First-principles data

Crystal & Symmetry & Case & Functional & Result \\
\hline
AgK5Se3 & #189 & using the Rb5AgSe3 cell parameters & LDA & calculated electronic band gap 0.7 eV \\
GeSn & #119 & +2% axial strain in the [110] direction & r2SCAN & volume 23 Å³/atom \\